Calculated properties

* monoclinic ZrO2 [P21/c], Cl on O's site, charge 0, spin 1/2, on the O site with 3 Zr at a mean 2.09 Å, about C1 symmetry, nucleus: Zr with 7 O at 2.03 to 2.32 Å, 4.02 Å from the atom with the most spin: DFT-HSE06 (remark: hardly checked against measurements for such a metal; the orbital term is left out, and may be large; the isotropic part lacks core polarization) Zr-91 spin-dipolar hyperfine constant A_dip (A∥ = A_iso + 2A_dip) 0.80 MHz
* I⁺ fragment ion production via e⁻ + CaI2 → CaI + I⁺ + 2e⁻ in the gas phase: ωB97M-V//ωB97X-D3(BJ) (remark: not checked against measurements) thermochemical onset at 0 K 14.01 eV
* metathesis reaction AlH(CH3)2 + Zn(C2H5)2 → AlH(C2H5)(CH3) + Zn(C2H5)(CH3) in the gas phase: PBE0-D3(BJ)//ωB97X-D3(BJ) (remark: not checked against measurements; the saddle lies below the separated products; part of the path wasn't followed, so the barrier may be higher) activation enthalpy ΔH‡ at 298 K relative to separated reactants (singlet pathway) -49.1 kJ mol⁻¹
* SiGe (F-43m) at a substitutional B doping level of 8.7×10²⁰ cm⁻³ (Si-site dopant fraction x = 3.7%), chemically ordered alloy, periodic neutral impurities, r2SCAN lattice of the undoped host, spin-orbit coupling neglected: TASK on r²SCAN geometries (remark: not checked against measurements) VBM position above E_F 0.365 eV, Fermi level position below the conduction band minimum 1.447 eV
* the reaction Ru(C6H6)(tmm)* → Ru(CH2C(CH)CH2)(C6H6)* + H* on Ru(0001) precovered with 12.6 O per nm², 1.59 nm² cell, tmm: trimethylenemethane: harmonic transition-state theory on optB88-vdW//rev-vdW-DF2 (remark: the same calculation in rev-vdW-DF2 missed its lab check on clean surfaces' barriers; the barrier may be too low, as DFT didn't follow the whole path) lg(k_rev/s⁻¹) at 300 °C, site-normalised, unit coverages 7.3
* Mo(110) (clean surface), ordered monolayer of the thiol C6H6S (R-SH → RS* + ½ H2, R = phenyl), 3.58 molecules/nm², 1 per cell: rev-vdW-DF2 (remark: not checked against measurements) energy change per molecule on reaction of the gas with the uncoated surface (negative if energy is released) -2.84 eV, areal reaction energy ΔE/A (uncoated surface and gas as reference, ΔE < 0 favorable) -10.1 eV/nm², work function Φ of the uncoated substrate 4.84 eV
* alpha-Al2O3 [R-3c], C on Al's site next to interstitial H, charge -1, spin 1/2, about C1 symmetry, nucleus: O with 3 Al at 1.75 to 1.83 Å, 2.31 Å from the atom with the most spin: DFT-HSE06 (remark: this charge is never the stable one) ¹⁷O hyperfine coupling (A_xx + A_yy + A_zz)/3 -41.8 MHz, A_dip(¹⁷O) (A∥ = A_iso + 2A_dip) -10.5 MHz, eQV_zz/h at the ¹⁷O nucleus 3.56 MHz, asymmetry of the EFG tensor 0.58, integrated spin magnetization in the atom's Voronoi volume 0.060 electrons, atomic s spin population ρ_s (PAW sphere) 0.005 electrons
* a shorted capacitor of tetragonal (P4mm) KNbO3 (001) between Pt(001) electrodes, 17 cation planes thick, ending in KO, fcc Pt strained to fit the film, abrupt single-domain model: TASK on r²SCAN+rVV10 geometries (remark: not checked against measurements) electric field in the film perpendicular to the interfaces (positive in the polarisation direction) -3.0 MV/cm
* amorphous indium gallium zinc oxide with an atomic ratio of In:Ga:Zn = 5:1:3, O atom (bonded to 2 In and 2 Zn; 3.59 Å from the defect) (the lower in shift of 2 such) at interstitial H (charge +1; as a hydroxyl; nearest metals Zn at 2.6 Å, In at 2.8 Å, Zn at 2.8 Å, In at 2.9 Å and Ga at 3.0 Å): DFT-r2SCAN (remark: not checked against measurements; a learned potential made the glass; includes a lasting rearrangement of the glass; without the cell's charged background, about 0.2 eV higher per unit of positive charge; with the core hole its sign may differ) initial-state oxygen 1s core-electron binding energy minus its mean value in the film without defects -0.01 eV, initial-state chemical shift of the O 1s XPS binding energy from the same atom's defect-free value 0.24 eV
* aqueous cleavage of the Si-O bond of Si(OH)3-OAl(OH)3⁻ (a cluster model of a silicate of Al) by water (helped by H3PO4), 1 M etchant, 3 more waters treated explicitly, associative channel: LC-ωPBE-D3(BJ)/SMD//B3LYP-D4 (remark: this method missed its lab check; in ωB97M-V/SMD it lies below a neighboring minimum, so is no barrier from that side; includes the metal's uptake of water; the metal may hold too few waters; forms with a further bridge, which can be much lower, were left out) G_rel of the 2nd TS (H transfer, 25 °C, reference: reactants at infinite separation) 49.7 kJ mol⁻¹
* wurtzite AlN [P63mc], interstitial W, neutral, 1e20 defects/cm³: r²SCAN + T-matrix and Boltzmann transport (remark: this method missed its lab check) κ_lat perpendicular to c at 300 K 78.7 W m-1 K-1, phonon thermal conductivity parallel to the c-axis at T = 300 K 85.3 W m-1 K-1
* the reaction SiClF3* → SiF3* + Cl* on Si-terminated NbSi2(10-12): rev-vdW-DF2 Si-Cl bond length in the transition state (breaking bond) 2.17 Å, ν‡ (magnitude of the imaginary frequency, fixed slab) 71 1/cm, net charge on the adsorbate at the saddle point (Bader partitioning) -0.28 e, ZPE(TS) − ZPE(reactant state) -0.03 eV
* O vacancy with added N near the amorphous Al2O3/amorphous InGaZnO4 interface, at a depth of 1.2 Å in amorphous Al2O3 from interface 1: DFT-HSE06 (remark: one site in one model) total spin magnetisation in charge state -1 0.00 μ_B, nearest-neighbor distance of the N atom, to Al, charge state -1 1.761 Å, IAO partial charge on N (charge state -1) -1.11 e
* *RhCl(CO)2 + *Zn → *Rh(CO)2 + *ZnCl on Rh(111): optB88-vdW//rev-vdW-DF2 (remark: this method puts whole depositions too far uphill) Δ_rE for separately adsorbed species 0.01 eV
* amorphous In-Zn-O with In:Zn = 1:1, In atom (neighbours O at 2.09, 2.12, 2.19, 2.28 and 2.32 Å; nearest metal Zn at 2.91 Å; 2.0 Å from the defect) at an O vacancy (charge +1; the missing O was bonded to 2 In and 1 Zn; nearest metals In at 1.9 Å, In at 2.0 Å, Zn at 2.1 Å, Zn at 3.4 Å and Zn at 3.4 Å): HSE06 on r²SCAN geometries (remark: a learned potential made the glass; it may ionize in a larger cell; this form is never the stable one in HSE06) s contribution to the local spin moment in the PAW sphere 0.024 electrons, spin-up minus spin-down p occupancy of the atom's PAW sphere 0.018 electrons, net spin of d character in the atom's projector augmented-wave sphere 0.008 electrons
* monoclinic HfO2 [P2_1/c], indium–nitrogen defect pair (In_Hf–N_O), charge +4, at a 3-fold site of O, C1 symmetry, local vibrational mode: the 3rd highest of 3: RPBE at r²SCAN's lattice (remark: its lab check passed, but had no case like this; the structure may be metastable in r2SCAN) harmonic wavenumber ν̃ 862 1/cm
* interstitial C at the coincidence interface of B20 CoSi(001) with Ru(0001), one impurity atom per 0.96 nm², near-coincidence match of 5:15 surface cells, in-plane rotation 11.6°, misfit accommodated by straining the ruthenium 2.5% and -1.4%: DFT-r2SCAN (remark: this method missed its lab check; an idealized interface, with no sites tried inside the Ru; the host has moments that may be an artifact; the interface was relaxed in a higher electronic state; the conductor would break within itself first) change in Griffith work of interfacial separation per solute atom (Rice-Wang, negative if embrittling), solute on the ruthenium fracture surface -1.18 eV, change in ideal work of separation per area, solute remaining on the Ru surface -0.20 J m-2
* CH2C(C)NC(ads) → CH2CC(ads) + CN(ads) on mixed-terminated (Co/Si) CoSi(100): r²SCAN+rVV10//rev-vdW-DF2 (remark: the same calculation in rev-vdW-DF2 missed its lab check; the slab's lower magnetic state isn't used) forward barrier E_a,fwd, referenced to the adsorbed reactant 1.12 eV
* alpha-quartz SiO2, tin–fluorine defect pair (Sn_Si–F_i), charge 0, spin 1/2, about C1 symmetry, nucleus: Si with 4 O at 1.59 to 1.68 Å, 1.68 Å from the atom with the most spin: PBEsol on HSE06 geometries (remark: HSE06, which gave the structure, may spread the hole too far) integrated spin magnetization in the atom's Voronoi volume -0.001 electrons
* Ag [Fm-3m], unsupported nanowire of diameter 0.57 nm with its axis along [100], made, periodic cell containing 6 atoms: RPBE on rescaled r²SCAN geometries density of states at the Fermi level 0.270 states/(eV atom)
* clean anatase TiO2(101) surface, ordered monolayer of the carboxylic acid C11H5F17O2 (R-COOH → RCOO* + H*, R = 1H,1H,2H,2H-perfluorodecyl, H* on a surface anion), 2.58 molecules/nm², 1 per cell: rev-vdW-DF2 (remark: this kind of calculation missed its lab check; such changes were mostly too negative) vacuum level shift ΔE_vac on coating, excluding band bending -0.58 eV
* the reaction 2 Ru(dmbd)(CO)3(g) + 3/2 Si2H6(g) → Ru2Si3(s) + 6 C2H2(g) + 6 CO(g) + 17/2 H2(g), dmbd: 2,3-dimethylbutadiene: ωB97M-V with measured sublimation enthalpies and rev-vdW-DF2's formation energy of the solid (remark: this method missed its lab check) heat of reaction at 298 K (ΔH) 12.85 eV
* 3-layer stack of BN in Ab Ca Ac stacking, stacking notation starts at the bottom, capitals mark anions: r²SCAN+rVV10 separation of the closest atomic planes of layers 1 and 2 (numbered bottom to top) 3.278 Å, separation of the closest atomic planes of layers 2 and 3 (numbered bottom to top) 3.288 Å
* gaseous In(NMe3), name: (trimethylamine)indium: B2GP-PLYP-D3(BJ)//ωB97X-D3(BJ) (remark: not checked against measurements; more diffuse functions might bind the anion more; the ion is at best metastable) vertical detachment energy of the anion -0.01 eV